DFT results

* TaTi3O8 [Pmmm]: DFT (PBEsol) density of states within about 0.4 eV of the Fermi level 0.480 states/eV per atom
* TaW3Se8 [Pmm2], neutral Se vacancy (site 3 of 4), 24-atom cell, from the pure elements: PET-OMAD-S (machine-learned potential) (remark: doubtful: it includes the strain energy of another functional's geometry) formation energy 3.33 eV